## orthorhombic NaMnVO4 (sodium manganese vanadium oxide) [Pnma]
DFT (r2SCAN) results
calculated gap between filled and empty bands at the mesh's k-points, which can be wider than the band gap (0 if under 0.1 eV): 2.01 eV

## cubic TbCo7O12 (terbium cobalt oxide) [Im-3]
DFT (r2SCAN) results
remark: 4f levels left out
calculated gap between filled and empty bands at the mesh's k-points, which can be wider than the band gap (0 if under 0.1 eV): 0.64 eV

## cubic CrBa2SeO6 [Fm-3m]
PBE+U results
calculated gap between filled and empty bands at the mesh's k-points, which can be wider than the band gap (0 if under 0.1 eV): 0.00 eV

## hexagonal Eu2Ni9Cu3P7 (europium nickel copper phosphide) [P-6]
PBE+U results
calculated gap between filled and empty bands at the mesh's k-points, which can be wider than the band gap (0 if under 0.1 eV): 0.00 eV

## triclinic Li3Co3AgO6 (lithium cobalt silver oxide) [P1]
PBE+U results
calculated gap between filled and empty bands at the mesh's k-points, which can be wider than the band gap (0 if under 0.1 eV): 0.70 eV

## tetragonal Sr3FeVO7 (strontium iron vanadium oxide) [I4mm]
PBE+U results
calculated gap between filled and empty bands at the mesh's k-points, which can be wider than the band gap (0 if under 0.1 eV): 0.00 eV

## monoclinic Ag3Fe3CrO8 (silver iron chromium oxide) [C2/m]
PBE+U results
calculated gap between filled and empty bands at the mesh's k-points, which can be wider than the band gap (0 if under 0.1 eV): 0.00 eV

## trigonal Zn2Fe2Ir2O9 (zinc iron iridium oxide) [P-3c1]
PBE+U results
calculated gap between filled and empty bands at the mesh's k-points, which can be wider than the band gap (0 if under 0.1 eV): 0.00 eV